t-tellurium, substitutional I
functional: DD-RSH-CAM
closest iodine–tellurium distance, charge state +1: 3.04 Å
off-center displacement of I (charge state +1): 0.34 Å